Calculated properties

gas-phase HF activation by Ru(CO)4 through oxidative addition to yield RuHF(CO)4 | ωB97X-D3(BJ) | first reactant's Hirshfeld charge on ruthenium 0.13 e | F–H interatomic distance for the bond undergoing reaction in the second reactant 0.93 angstrom | Mayer bond order of the reacting F-H bond in the second reactant 0.97 | q(F) (Hirshfeld, second reactant) -0.22 e
bare β-Ga2O3(010), etch step Cl2(g) → Cl (on 1 O) + Cl (on 2 Ga), with the surface's O-Ga formed (Cl2 breaking its Cl-Cl bond), 1.37 nm² cell | transition-state theory on RPBE//r2SCAN+rVV10 (remark: not checked against measurements; the surface is metastable, as it has a lower form) | log₁₀ of the barrier-crossing rate (s⁻¹ per free site) from the gas phase at 600 °C and 1 Torr 1.0 | log₁₀ of the surface reaction rate constant k (s⁻¹) from the adsorbed state at 25 °C 8.3 | log₁₀ of the surface reaction rate constant k (s⁻¹) from the adsorbed state at 250 °C 9.9